{"formula": "θ-Al₂O₃", "sg": "C2/m, monoclinic", "case": "neutral Li interstitial defect (Liᵢ), 30-atom host supercell, Al-rich regime", "xc": "revPBE", "remark": "doubtful: it includes the strain energy of another functional's geometry", "energy of formation [eV]": 3.43}
{"formula": "Ti₂SiGe", "sg": "P2/m, monoclinic", "case": "(110)-oriented surface, t_film = 9.1 Å", "xc": "BLYP", "DOS within ~0.2 eV of EF [states/eV per atom]": 0.775}